Simulation summary

crystal  symmetry  functional  remark  excess enthalpy over a mechanical mixture of Pbam BaNb2O6 and Pbam SrNb2O6 [meV/atom]
BaSrNb4O12  P2/m  HSE06 hybrid DFT  doubtful: the cell and its end members may not have kept one structure  3.880